## HfTiGe2O8 [Cm]
SevenNet-0+D3(BJ) (machine-learned potential) results
formation enthalpy: -2.49 eV atom⁻¹

## HgAl2Te4 [P-42m]
PBEsol results
formation enthalpy: -0.33 eV atom⁻¹